{"formula": "reaction MoCp2* → Mo(Cp)* + (Cp)* on Mo(111)", "xc": "rev-vdW-DF2", "Mo-C bond length in the transition state (breaking bond) [Å]": 3.13, "magnitude of the TS imaginary frequency with the slab atoms held fixed [1/cm]": 97, "transition-state net Bader charge of the adsorbate [e]": -1.49, "zero-point energy contribution to the forward activation barrier [eV]": -0.11}